Simulation summary

Compound  Case  Functional  Remark  Result
single bismuth atom on the (110) face of molybdenum  -  PBEsol  the same calculation in r2SCAN+rVV10 missed its lab check on metal adatoms  atomic adsorption energy with respect to the isolated atom (negative means binding) -4.639 eV
non-crystalline In-Ga oxide of metal composition In:Ga = 3:1  Ga atom (bonded to 4 O at 1.81 to 1.90 Å) (the lower in coupling of 2 such), sample 2, generated by quenching, no defect introduced  HSE06 on r2SCAN geometries  such values missed their lab check; a learned potential made the glass  C_Q (e²qQ/h) of ⁷¹Ga -11.8 MHz
amorphous Ta₂O₅ with 4.7×10¹⁴ OH/cm²  reaction [C2H3O2]* + HfCl4 → Cl* + [C2H3O2]HfCl3* at a full inhibitor layer of acetic acid (bound by AcOH + OH* → C2H3O2* + H2O; 3.9 per nm²), less one molecule per cell,, 1.27 nm² of surface per supercell  rev-vdW-DF2//r2SCAN+rVV10  not checked against measurements; from a constrained structure, not a true saddle; one patch of a glass that a learned potential made; the slab has a lower form  transition-state energy relative to the separated reactants -1.50 eV; activation barrier from the adsorbed state 0.20 eV
gaseous Fe(CO)4  name: tetracarbonyliron  PBE0-D3(BJ)//ωB97X-D3(BJ)  a ground state's spin is unsure  adiabatic ionization potential 7.29 eV